First-principles data

(2×1) Si₀.₅Ge₀.₅(100) with one chlorine atom chemisorbed on each atom of the surface dimers, etch step (*Ge)(*Si)GeCl2 + HCl(g) → (*Si)GeCl3 + *GeH (HCl breaking the Ge-Ge back bond; once the site has reacted with 1 Cl2), at the Ge that starts bonded to Cl at 2.18, Cl at 2.27, Si at 2.44 and Ge at 2.52 Å, whose 2.52 Å bond breaks, 1.22 nm² cell by transition-state theory on rev-vdW-DF2//r2SCAN+rVV10 (remark: r2SCAN+rVV10 missed its lab check on barriers; includes the strain of a crowded layer; one random arrangement of the alloy) → log10 of the reaction rate per free site in s⁻¹ from the gas phase at 1 Torr and 25 °C -16.3, log10 of the reaction rate per free site in s⁻¹ from the gas phase at 1 Torr and 250 °C -7.8, log10 of the reaction rate per free site in s⁻¹ from the gas phase at 1 Torr and 600 °C -3.1, log base 10 of the per-second reaction rate constant of the adsorbed species at 25 °C -9.7
hydrogen-passivated silicon (110) surface, reaction Si3H8(g) + H* → SiH3* + Si2H6(g) (exchange with a surface group; the molecule's Si atom gives one of its own H atoms to the leaving group, and takes the surface's) at a surface Si atom, surface supercell of 1.25 nm² by transition-state theory on r2SCAN+rVV10 (remark: not checked against measurements) → log10 of the reaction rate per free site in s⁻¹ from the gas at 1 Torr and 400 °C -10.3, log10 of the reaction rate per free site in s⁻¹ from the gas at 1 Torr and 600 °C -7.6, log10 of the reaction rate per free site in s⁻¹ from the gas at 1 Torr and 800 °C -5.9, log10 of the reaction rate per free site in s⁻¹ from the gas at 1 Torr and 1000 °C -4.6, log10[k(400 °C)/s⁻¹], starting from the adsorbed state -1.0, log10[k(600 °C)/s⁻¹], starting from the adsorbed state 2.0
α-quartz SiO2(10-10) with 7.6 vicinal silanols per nm², etch step (*O)3Si(OH) + HCl(g) → (*O)3SiCl + H2O(g) (HCl replacing OH), in-plane cell area of 1.31 nm² by transition-state theory on rev-vdW-DF2//r2SCAN+rVV10 (remark: r2SCAN+rVV10 missed its lab check on barriers) → log10 of the reaction rate per free site in s⁻¹ from the gas phase at 1 Torr and 25 °C -16.5, log10 of the reaction rate per free site in s⁻¹ from the gas phase at 1 Torr and 250 °C -8.6, log10 of the reaction rate per free site in s⁻¹ from the gas phase at 1 Torr and 600 °C -4.3, log base 10 of the per-second reaction rate constant of the adsorbed species at 25 °C -12.2, log base 10 of the per-second reaction rate constant of the adsorbed species at 250 °C -1.9, log base 10 of the per-second reaction rate constant of the adsorbed species at 600 °C 3.6